{"formula": "β-Ga2O3", "sg": "C2/m", "case": "complex of substitutional Hf on the Ga site and a vacant Ga site, at Ga sites with 4 O neighbors (average 1.84 Å) and 4 O neighbors (average 1.84 Å), spin moment 1 μB in the -1 charge state and 0 μB in the -2 charge state, with the -1 charge state in a metastable structure", "xc": "HISS + one-dimensional multiphonon theory with HSE06 coupling", "remark": "it has rearranged away from the named sites; one charge is never the lowest (negative U); the host also self-traps holes; from an extrapolated curve; near or past the s-wave limit, so it only shows fast capture; such values missed their lab check badly, and real capture can be far faster", "direct multiphonon capture cross-section at 300 K (hole capture at charge -2) [cm²]": 1.6e-14}
{"formula": "CH3CHOH adsorbed on Ru(0001) precovered with 3.1 Me-amd per nm²", "case": "1.59 nm² cell, Me-amd: N,N'-dimethylacetamidinate", "xc": "r2SCAN+rVV10//rev-vdW-DF2", "remark": "the same calculation in rev-vdW-DF2 missed its lab check on clean surfaces; the clean surface's cell may differ in width", "change in adsorption energy from the clean surface (positive if weaker) [eV]": 0.95}
{"formula": "amorphous Ga-Zn mixed oxide with a molar Ga-to-Zn ratio of 5:1", "case": "O atom (bonded to 3 Ga; 3.08 Å from the defect) at an O vacancy holding two H (charge 0; as two H on metals; the missing O was bonded to 2 Ga and 1 Zn; nearest metals Ga at 1.7 Å, Ga at 1.9 Å, Zn at 2.0 Å, Ga at 3.0 Å and Ga at 3.2 Å)", "xc": "HSE06 on r2SCAN geometries", "remark": "such values missed their lab check; a learned potential made the glass", "quadrupole coupling C_Q of ¹⁷O [MHz]": 6.67}
{"formula": "GaAs(110), with one OH on each top Ga and one H on each top As", "case": "etch step *Ga + *AsH + HF(g) + NH3(g) → *Ga-F + *AsH-H + NH3(g) (HF splitting its H-F bond over Ga and AsH, with NH3 as the proton's relay), 1.35 nm² cell", "xc": "HSE06-D3(BJ)//r2SCAN+rVV10", "remark": "not checked against measurements; the surface is metastable, as it has a lower form", "co-adsorption energy of both molecules before reaction (negative if bound) [eV]": -1.47}
{"formula": "monoclinic ZrO2", "sg": "P21/c", "case": "Nb on Zr's site next to a vacancy of O, charge 0, spin 1/2, on the O site with 4 Zr at a mean 2.21 Å, about C1 symmetry, nucleus: O with 1 Nb at 2.04 Å and 2 Zr at 2.07 to 2.14 Å, 2.04 Å from the atom with the most spin", "xc": "r2SCAN on HSE06 geometries", "remark": "in a test radical the isotropic part was over 25% off the all-electron value", "isotropic ¹⁷O hyperfine coupling a [MHz]": -3.10, "axial ¹⁷O hyperfine coupling b (A∥ = a + 2b) [MHz]": -4.39}
{"formula": "polar o-ZrO2 with 12.5% of the cations replaced by Ce", "case": "(001)-oriented film at 0% epitaxial strain, biaxial, one Zr28Ce4O64 special quasirandom structure, uniform switching through the Pbcm phase, oxygen ions passing through the cation planes", "xc": "PBEsol", "remark": "the same calculation in r2SCAN+rVV10 missed its lab check; real films switch at far lower fields", "intrinsic coercive field from the path's steepest slope (forward) [MV/cm]": 13.6, "intrinsic coercive field from the path's steepest slope (backward) [MV/cm]": 13.5}
{"formula": "HfZrO4", "sg": "Pc", "case": "complex of substitutional Ga on the Hf site and substitutional Si on the Hf site, polar orthorhombic phase, Hf and Zr in alternate (001) planes, charge 0, spin 1/2, about C1 symmetry, nucleus: Hf with 7 O at 2.10 to 2.27 Å, 3.61 Å from the atom with the most spin", "xc": "HSE06", "remark": "a lower, rearranged state exists; the isotropic part lacks core polarization", "isotropic ¹⁷⁷Hf hyperfine coupling a [MHz]": -7.89, "axial ¹⁷⁷Hf hyperfine coupling b (A∥ = a + 2b) [MHz]": 0.35}
{"formula": "amorphous 10:1:1 indium-gallium-zinc oxide", "case": "O atom (bonded to 4 In; 3.37 Å from the defect) at an O vacancy (charge 0; the missing O was bonded to 4 In; nearest metals In at 1.4 Å, In at 2.1 Å, In at 2.2 Å, In at 2.5 Å and In at 3.8 Å)", "xc": "r2SCAN", "remark": "not checked against measurements; a learned potential made the glass; it may ionize in a larger cell; with the core hole its sign may differ", "initial-state O 1s binding-energy shift (relative to its element's mean in the defect-free film) [eV]": 0.57, "initial-state O 1s binding-energy shift (relative to the same atom without the defect) [eV]": 0.07}
{"formula": "aqueous conversion of [Cd(C2H4NO2)(OH)(H2O)4] (octahedral, singlet, ligand bound by 1 amine N) to [Cd(C2H4NO2)(OH)(H2O)] (tetrahedral, singlet, ligand bound by 1 amine N and 1 carboxyl O)", "case": "balanced by liquid water; ligand, in any protonation state: glycinate", "xc": "r2SCAN-D4/SMD//B3LYP-D4 with no outer waters", "remark": "not checked against measurements", "standard Gibbs energy change at 25 °C [kJ/mol]": -17.5}
{"formula": "bare monoclinic HfO2(001)", "case": "etch step *HfCl + HCl(g) → *HfCl-Cl + H (on 1 O), where Cl is shared with Hf (HCl splitting its H-Cl bond; once the site has reacted with 1 HCl), 1.06 nm² cell", "xc": "r2SCAN+rVV10", "remark": "the surface is metastable, as it has a lower form", "Hf-Cl distance at the transition state (a bond that the reaction forms) [Å]": 3.12, "Cl-H distance at the transition state (a bond that the reaction breaks) [Å]": 1.42, "lower bound on the transition state's imaginary frequency [cm-1]": 226}
{"formula": "RuAl", "sg": "Pm-3m", "case": "freestanding (110) thin film (t = 4.01 nm), 19-atomic-layer-thick film", "xc": "r2SCAN", "remark": "not checked against measurements", "excess energy over the bulk crystal (0 K) [eV/atom]": 0.101, "excess energy per nominal surface area (0 K) [J/m²]": 2.45}
{"formula": "W_Ru substitutional defect at the coincidence-site interface of RuAl(110) and TiN(111) with N termination of TiN", "case": "Ru replaced by a solute atom 0.9 Å from the interface, coverage one solute per 1.64 nm², 13 and 21 surface cells matched, relative rotation 11.3°, TiN strained 1.7% and -1.2%", "xc": "r2SCAN", "remark": "not checked against measurements; an idealized interface, with no sites tried inside the TiN", "segregation energy from a substitutional site in bulk RuAl (negative if bound) [eV]": -0.67}